Simulation summary

| Formula | Space group | Case | Theory | Result |
|---|---|---|---|---|
| Sr3W2O9 | C2/c | - | HSE06, of the electrons alone, at long wavelengths | birefringence 0.109; refractive index (RI) 2.006 |
| Pt8Si2B | C2/m | (201) surface | r2SCAN | surface energy per unit area 1.79 J m-2 |